Simulation summary

Calculations on half-Heusler MgNiBi (F-43m) (at 1 GPa) with CHGNet 0.3.0 (machine-learned potential) yield a mean atomic volume of 20.2 Å^3/atom.
With PBE+rVV10L, we obtain for full-Heusler GeLiPd₂ a mean atomic volume of 13.9 Å^3/atom.
With SevenNet-0 (machine-learned potential), we obtain for monoclinic HfN₂OSi (Cm) a mean atomic volume of 14.3 Å^3/atom.
With DFT (PBE), we obtain for trigonal Al₁₀MoNb (P312) a mean atomic volume of 15.9 Å^3/atom.